Computed values

BaCoSn3 (I4mm) | r2SCAN | shear modulus μ 34.0 GPa | elastic modulus (E) 84.6 GPa | ν 0.25 | calculated density 7.21 g cm⁻³ | bulk modulus under hydrostatic loading 55.2 GPa | universal elastic anisotropy (A_U) 0.08
InLaBa3O6 (R-3c, no. 167) | r2SCAN | shear modulus μ 42.8 GPa | elastic modulus (E) 111 GPa | ν 0.30 | calculated density 6.47 g cm⁻³ | bulk modulus under hydrostatic loading 89.2 GPa | universal elastic anisotropy (A_U) 0.51